First-principles data

NbBiSrO₅ (Pna2₁) by r²SCAN → formation enthalpy -2.57 eV per atom